DFT results

HfSi4C5 (#8) by HISS+SOC → calculated band gap 0.00 eV
Fr2AgAsCl6 (#225) by DFT (r2SCAN) → mean electron effective mass 0.35 electron masses